Simulation summary

| formula | symmetry | system | theory | remark | result |
|---|---|---|---|---|---|
| reaction Ti(N(CH3)2)2Cl2* + H* → Ti(N(CH3)2)2Cl* + HCl* on Si/Ti-terminated Ti5Si3(0001) | - | - | optB88-vdW//rev-vdW-DF2 | the same calculation in rev-vdW-DF2 missed its lab check; the program warned about an electronic state; the path's real top is probably higher; probably too high; only an estimate, as no saddle converged | E_act vs. separately adsorbed reactants 2.88 eV |
| reaction Al(iPr-amd)* → Al* + iPr-amd* on Al/Cu-terminated η2-CuAl(001) (axes b < c < a) | - | iPr-amd: N,N'-diisopropylacetamidinate | rev-vdW-DF2 | - | Al–N distance in the transition state, breaking bond 2.53 angstrom; transition-state imaginary-mode wavenumber with immobile slab atoms, sign dropped 94 cm-1; net adsorbate charge at the transition state from Bader analysis -0.49 e; ZPE correction to Ea,fwd -0.01 eV |
| monoclinic HfO2 | - | sulfur–copper defect pair (S_{O}–Cu_{i}), charge 0, spin 1/2, on the O site with 3 Hf at a mean 2.08 Å, about C1 symmetry, nucleus: Hf with 7 O at 2.08 to 2.28 Å and 1 Cu at 2.65 Å, 2.65 Å from the atom with the most spin | r2SCAN on HSE06 geometries | hardly checked against measurements for such a metal; this charge is never the stable one; the orbital term is left out, and may be large; the isotropic part lacks core polarization | isotropic component of the ¹⁷⁷Hf hyperfine tensor 30.9 MHz; ¹⁷⁷Hf dipolar HFC A_dip (A∥ = A_iso + 2A_dip) 8.03 MHz |
| reaction H2O* + O* → 2 OH* on Al/Rh-terminated RhAl(110) precovered with 6.9 Al(CH3) per nm² | - | 1.01 nm² cell | harmonic transition-state theory on rev-vdW-DF2 | this method missed its lab check on clean surfaces' barriers; an adsorbed state may be short-lived; the surface itself rearranges; the layer rearranges into a higher form than its reference, and a lower one may exist | log10 of the forward rate constant in site⁻¹ s⁻¹ at 200 °C and unit coverages 4.2; log10 of the forward rate constant in site⁻¹ s⁻¹ at 300 °C and unit coverages 5.1; log10 of the forward rate constant in site⁻¹ s⁻¹ at 400 °C and unit coverages 5.8 |
| α-Al2O3 | R-3c | Ca on Al's site next to Si on Al's site, in its lowest form at each charge | r2SCAN | not checked against measurements | minimum principal component of the elastic dipole tensor, charge state -2, Fermi level at the valence band maximum (positive for expansion) 15.0 eV; intermediate principal value of the elastic dipole tensor (positive = expansive) for charge state -2, Fermi level at the VBM 43.7 eV; maximum eigenvalue of the elastic dipole tensor Pij for q = -2 and EF = E_VBM (positive = expansive) 48.2 eV |
| added Rh atom in a-Sc2O3 | - | charge 0, mean over cells' lowest sites | r2SCAN | a learned potential made the glass | Bader charge of Rh 0.10 e; spin moment of the whole cell (N↑ − N↓) 1 μB |
| rhombohedral perovskite LaAlO3 | - | rhodium on the lanthanum site (Rh_{La}) | HSE06 | less sure for a partly filled d or f shell; r2SCAN misplaces the host's 4f levels; a charge may not be stable; the host's gap may be too narrow | (3+/2+) thermodynamic transition level above the valence band edge 0.14 eV; (3+/2+) thermodynamic transition level below the conduction band edge 5.34 eV; (2-/3-) thermodynamic transition level above the valence band edge 5.21 eV; (2-/3-) thermodynamic transition level below the conduction band edge 0.26 eV |
| Hf(NH2)F4 adsorbed on the Hf/N-terminated HfN(100) surface | - | - | RPBE//rev-vdW-DF2 | the same calculation in rev-vdW-DF2 missed its lab check | formation energy ΔEf with respect to solid hafnium and gaseous HF, NH3 and H2 -10.25 eV |
| (OH + H)/Ge(100)-(2×1) (one pair on each dimer, every OH on the same side of the row) | - | etch step (*Ge)2(*GeH)Ge(OH) + H2O(g) + H2O(g) → (*Ge)(*GeH)Ge(OH)2 + *GeH + H2O(g) (H2O breaking the Ge-Ge back bond, with a second H2O as the proton's relay), at the Ge that starts bonded to O at 1.80, Ge at 2.44, Ge at 2.45 and Ge at 2.52 Å, whose 2.45 Å bond breaks, 1.28 nm² cell | HSE06-D3(BJ)//r2SCAN+rVV10 with a ωB97M-V cluster correction | not checked against measurements | ΔE_ads of the co-adsorbed reactant pair (negative if favorable) -1.31 eV; E_rxn (non-interacting products minus non-interacting reactants) 0.27 eV; energy of reaction from infinitely separated reactants to surface-bound products prior to desorption -0.21 eV; energy required to desorb the volatile reaction product 0.48 eV |
| AlSb (F-43m) with Mg on 1.56% of the Al sites (2.7×10²⁰ cm⁻³) | - | periodic array of neutral dopants, at the undoped r2SCAN+rVV10 lattice, no spin-orbit coupling | TASK on r2SCAN geometries | the same calculation in HSE06 missed its lab check | calculated change in Eg with doping (host-like valence edge to host-like conduction edge) -0.024 eV |
| uncovered (0001) face of ruthenium | - | band of the C-H stretch of CH3 bonded to N (the higher in wavenumber of 2 such; 2 modes per cell) at the reacting site before the step SiMe3* → SiMe2* + Me* (earlier: SiMe3(NMe2) dissociates at its bond to NMe2), 1.0 nm² cell | PBEsol | such values missed their lab check in r2SCAN+rVV10 | intensity-weighted mean harmonic frequency 2894 cm-1 |
| platinum deposition via Pt(PF3)4(g) + 2 O2(g) → Pt(s) + 4 POF3(g) | - | - | ωB97M-V with measured sublimation enthalpies | this method missed its lab check | reaction enthalpy at 298 K -10.14 eV |
| silicon (100) surface in the 2×1 reconstruction with one hydrogen atom at each end of every dimer | - | etch step (*Si)2(*SiH)Si(OCH3) + HCl(g) → (*Si)2SiCl(OCH3) + *SiH2 (HCl breaking the Si-Si dimer bond), 1.18 nm² cell | r2SCAN+rVV10 | - | d(Si–Cl) of the new bond in the product 2.08 angstrom; d(Si–H) of the new bond in the product 1.48 angstrom |
| substitutional W on the Hf site near the interface of amorphous HfO2 on monolayer WS2 | - | 5.7 Å into the amorphous HfO2 from interface 1, at a site bonded to 6 O | HISS | one site in one model; the same calculation in HSE06 missed its lab check | U_eff (q = +1) 0.81 eV |
| amorphous In-Ga oxide (In:Ga = 1:1) | - | H on metal at interstitial H (charge -1) | r2SCAN | such values missed their lab check, which had only other elements; a learned potential made the glass; some sites include a lasting rearrangement of the glass; most sites probably have a lower form | mean magnitude of the ²H quadrupolar coupling constant C_Q over 32 sites 0.069 MHz; lowest absolute value of C_Q(²H) across 32 sites 0.032 MHz; upper end of the range of ²H C_Q magnitudes at 32 sites 0.106 MHz; 1σ variation over 32 sites in the unsigned ²H NMR quadrupolar coupling C_Q 0.021 MHz; mean magnitude of the nuclear quadrupole coupling constant C_Q of ²H over the 3 sites bonded to 2 Ga 0.071 MHz; mean magnitude of the nuclear quadrupole coupling constant C_Q of ²H over the 4 sites bonded to 1 In 0.056 MHz |
| (0001) surface of GaN with an Cl : top-Ga ratio of 3 : 4 | - | ligand transfer Cl* + Al(CH3)3 → CH3* + AlCl(CH3)2, which hands CH3 to a top Ga atom (originally bonded to 3 N and 2 Cl), 1.05 nm² cell | RPBE//r2SCAN+rVV10 | not checked against measurements; other bonds change too; the polar slab has an unscreened field | energy of the separated products relative to the separated reactants -0.59 eV; reaction energy of the product desorption step -1.08 eV |
| gaseous NbF2Cl3 | - | name: trichlorodifluoroniobium | CCSD(T)//ωB97X-D3(BJ) | not checked against measurements | IP_vert 12.35 eV; adiabatic IE 10.74 eV; EA_vert 1.98 eV; adiabatic electron affinity 3.08 eV; vertical photodetachment energy of the anion 3.47 eV |
| HfZrO4 | Pc | La on Hf's site next to Ti on Hf's site, polar orthorhombic phase, Hf and Zr in alternate (001) planes, charge 0, spin 1/2, about C1 symmetry, nucleus: Zr with 7 O at 2.03 to 2.24 Å, 3.21 Å from the atom with the most spin | DD-PBE0 on HSE06 geometries | not checked against measurements; a lower, rearranged state exists | quadrupolar coupling constant of ⁹¹Zr -31.1 MHz |
| a single Bi adatom on W(110), with half a layer of O in threefold hollows (2×1) | - | unreacted with the surface | PBEsol | the same calculation in r2SCAN+rVV10 missed its lab check | binding energy relative to the free atom (positive = bound) 3.34 eV |
| NO adsorbed on the Si-terminated HfSi(210) surface (b < c < a) | - | - | r2SCAN+rVV10//rev-vdW-DF2 | the same calculation in rev-vdW-DF2 missed its lab check | adsorption energy, with more negative values meaning stronger binding -3.39 eV; energy of formation from NH3(g), H2O(g) and H2(g) 1.07 eV |
| polar orthorhombic (Pca21) Hf0.5Zr0.5O2 with Ba on 6.25% of the cation sites and compensating vacancies on 3.12% of the O sites | - | clamped to the polar phase's (111) plane at +2% biaxial strain, in its own lowest orientation, one quasi-random Hf15Zr15Ba2O62 cell | PBEsol | not checked against measurements; the best-oriented polar phase is strongly distorted | calculated bandgap (counting any defect levels) 3.72 eV |
| adsorbate-free hexagonal La2O3(0001) | - | O atom (in C5H7O2; bonded to C, and to 2 La of the surface) of reacted acetylacetone (enol) (split into C5H7O2 (on La) and H (on O)), coverage 0.83 per nm² | r2SCAN ΔSCF on r2SCAN+rVV10 geometries | not checked against measurements; other products may be lower | initial-state part of the O 1s shift (relative to O bonded to C in gaseous Hacac) 0.35 eV |
| amorphous indium gallium oxide with an atomic In:Ga ratio of 2:1 | - | H atom (neighbours Ga at 1.56 Å (which has 4 O), In at 2.09 Å (5 O); nearest O at 2.45 and 2.45 Å) at interstitial H (charge -1; as H on metal; nearest metals Ga at 1.6 Å, In at 2.1 Å, Ga at 3.0 Å, Ga at 3.1 Å and Ga at 3.4 Å) | HSE06 on r2SCAN geometries | such values missed their lab check, which had only other elements; a learned potential made the glass; usually not the lowest form at this charge | ²H quadrupole coupling constant C_Q 0.096 MHz; asymmetry parameter of the nuclear quadrupole interaction 0.09 |
| shorted metal-ferroelectric-metal structure of Pca2_1 HfO2(001) with W(110) as top and bottom electrodes | - | 8 cation planes thick, bcc W strained to fit the film, abrupt single-domain model, polarization counted from cubic fluorite, with 1/2 O removed for each outermost cation at its top interface, polarized toward the top interface | LDA on r2SCAN+rVV10 geometries | not checked against measurements | electric field in the film perpendicular to the interfaces (positive in the polarisation direction) -1.2 MV/cm |
| regular Al–O bond, near-interface, Al2O3 on Ge(001) | - | 0.9 Å into the amorphous Al2O3 from interface 1, the upper (001) face of Ge against Al2O3, total charge 0, reaction: Al-O + HF → Al-F + H-O | HISS | one path at one site in one model; not checked against measurements | initial-state energy relative to the isolated neutral site and gas-phase HF -0.30 eV |
| luzonite Ga3AlAs4 | P-43m, #215 | titanium in an interstitial position (Ti_{i}), an ordered alloy | r2SCAN | - | d_min(Ti–Ga), q = +2 2.65 angstrom; d_min(Ti–Ga), q = +1 2.61 angstrom |
| amorphous indium gallium oxide with an atomic In:Ga ratio of 1:2 | - | O atom (bonded to 2 In and 1 Ga at 1.85 to 2.21 Å), defect-free, quenched sample 6 | HSE06 on r2SCAN geometries | such values missed their lab check; a learned potential made the glass; the sign means little, as η is near 1 | ¹⁷O quadrupolar coupling constant C_Q 5.80 MHz |
| exchange reaction Sc(CH3)2Cl(g) + Al(CH3)3(g) → Sc(CH3)3(g) + Al(CH3)2Cl(g) | - | - | ωB97X-D3(BJ) | - | d(Sc-Cl) for the reacting bond of reactant 1 2.32 angstrom; MBO(Sc–Cl) for the reacting bond in the first reactant 0.99; first reactant's Hirshfeld charge on scandium 0.77 e; separation between the Al and C atoms of the second reactant's reacting bond 1.96 angstrom; Mayer bond order of the reacting Al-C bond in the second reactant 1.05; Hirshfeld atomic charge q(Al) in the second reactant 0.59 e |
| cubic Y2O3 | - | aluminum diffusing interstitially, path: the lowest for long-range travel, charge +1 | PBEsol | a rival form or path lies close; not checked against measurements | ΔVm (> 0 if the migration barrier rises under compression) 6.2 Å3; strain derivative of the migration barrier for biaxial strain in the (001) plane (tensile positive), minimum over orientations -96 meV/%; maximum ∂Em/∂ε_biax over orientations, (001) plane, tensile strain positive 17 meV/%; lowest (signed) strain coefficient of the migration energy among orientations, under uniaxial tension along [110] -117 meV/%; upper limit over orientations of the slope of hopping barrier versus tensile strain, uniaxial loading along [110] 40 meV/% |
| thermal ALD of Cu on Cu(111) from Cu(P(CH3)3)Cp, then CH3CH2I, then H2 | - | doses: 10 Pa for 2 s then 100 Pa for 10 s then 100 Pa for 10 s, with 5 s purges | a mean-field microkinetic model on rev-vdW-DF2 (worse than guessing on published processes) | this model missed its lab check; the precursor already loosens a ligand as it lands; the model has no sink for the precursor's carbon, so any that stays limits growth; no sign that the precursor is stable; the precursor may go on decomposing, so the real window may end far lower; the film may be impure | ALD process window, max. temperature (50–400 °C scanned) 400 °C |
| Al3Zr | I4/mmm, #139 | freestanding [110]-oriented nanowire, 0.56 nm in diameter,, D023 structure, 8 atoms per repeat, as Al6Zr2 | RPBE on rescaled r2SCAN geometries | partly reconstructed from the ideal cut | N(EF) 0.484 states/(eV atom) |
| the first transition state in the aqueous cleavage of the Si-O bond of Si(OH)2-O in the ring Si(OH)2O(SiH2O)3 (a cluster model of SiO2) by two HF | - | 3 further explicit waters, etchant at 1 mol/L, its parts already together, associative path; at this point: Si-F forms | B3LYP-D4/C-PCM | - | silicon–oxygen separation along the bond to the leaving group 1.635 angstrom; magnitude of the unstable-mode frequency 131 cm-1; interatomic distance r(Si-F) for the developing bond 2.146 angstrom; forming bond–leaving group bond angle 83 degrees |